compound; symmetry; case; method; Si vacancy formation energy with RPA correction [eV]
tetragonal ordered Ge0.2Si0.8; I41/a; neutral silicon vacancy defect; r2SCAN with the RPA's correction; 4.14